Calculated properties

compound & system & functional & remark & E(+4/+2) − E_V, with E_V of amorphous InGaZn4O7 [eV] \\
\hline
C on O's site near the interface of amorphous Al2O3 on amorphous InGaZn4O7 & 0.3 Å into the amorphous Al2O3 from interface 1 & HSE & one site in one model; includes a wider rearrangement of the stack; this method missed its lab check & 2.03 \\